Simulation summary

Within DFT (r2SCAN), Al₆Cu₃Rh [#156] is found to have an average Bader volume of Rh of 31.2 Å^3, an average Bader volume of Cu of 21.5 Å^3 and an average Bader volume of Al of 8.7 Å^3.

ZnSc₆P₂S₃ [#12] was studied in DFT (r2SCAN), where its average Bader volume of Sc equals 10.9 Å^3, its average Bader volume of Zn equals 26.4 Å^3, its average Bader volume of P equals 27.0 Å^3 and its average Bader volume of S equals 25.2 Å^3.

Within r2SCAN+U, PaCr₂SrO₈ [#119] is found to have an average Bader volume of Sr of 14.9 Å^3, an average Bader volume of Cr of 8.1 Å^3, an average Bader volume of Pa of 15.2 Å^3 and an average Bader volume of O of 15.0 Å^3.

Sc₃YLa₄Se₈ [#166] was studied in DFT (r2SCAN), where its average Bader volume of La equals 23.9 Å^3, its average Bader volume of Y equals 15.5 Å^3, its average Bader volume of Sc equals 11.9 Å^3 and its average Bader volume of Se equals 31.0 Å^3.